Simulation summary

[r²SCAN] rhombohedral IrMg2CuO6 (R3): average volume per atom = 10.3 Å³/atom